According to r2SCAN+rVV10, AcTe₃ in Cmcm, No. 63 has a calculated band-gap energy of 0.00 eV.
According to r2SCAN+rVV10, BiAs₃O₆ in P1̄, No. 2 has a ρ of 5.74 g/cm3, an energy above the lowest-energy combination of other phases of 11 meV/atom and a crystal binding energy relative to isolated atoms of 4.22 eV/atom.
According to r2SCAN+D4, PaPo₂ in P3̄m1, No. 164 has a calculated smallest direct band-gap energy E_g,dir of 0.63 eV.
At the r²SCAN level, Ga₂Nb₅O₁₀ in Amm2, No. 38 shows a heat of formation of -2.27 eV/atom.
According to r2SCAN+rVV10, Mg₁₈GeSe₆S₁₃ in P1, No. 1 has a heat of formation of -1.54 eV/atom.
At the r²SCAN level, LiCu₆O₈ in P1̄, No. 2 shows a volume of 10.5 Å³ per atom.
According to r²SCAN, ScMgNb₂Al₃ in P6̄m2, No. 187 has an average vacancy-set energy of 2.12 eV.
At the r²SCAN level, Mg8FeGa8Al7O32 in C2 shows a heat of formation of -2.76 eV/atom.
At the r2SCAN+rVV10 level, Ca₂HgSn₃As₂Se₂ in P3̄m1, No. 164 shows a heat of formation of -0.81 eV/atom.
At the HSEsol level, Ba15Sc16Ir4O45 in C2/m shows a volume of 13.7 Å³ per atom.
According to r²SCAN, MnTi₃N₄ in Pm3̄m, No. 221 has a volume of 9.4 Å³ per atom.
At the r²SCAN level, the Ti₃Co₂Au₂ (001) surface in I4/mmm, No. 139 shows an E_surf of 1.39 J/m2.